Calculated properties

| Crystal | Case | Theory | Remark | Quadrupole coupling C_Q of ¹⁷O [MHz] |
|---|---|---|---|---|
| amorphous InGaZnO4 of low density (5.53 g/cm³) | O atom (bonded to 3 In and 1 Zn; 2.49 Å from the defect) at an O vacancy (charge +2; the missing O was bonded to 3 In and 1 Ga; nearest metals In at 1.7 Å, Ga at 2.5 Å, In at 2.5 Å, In at 2.6 Å and Zn at 3.0 Å) | HSE06 on r2SCAN geometries | such values missed their lab check; a learned potential made the glass; includes a lasting rearrangement of the glass | 3.76 |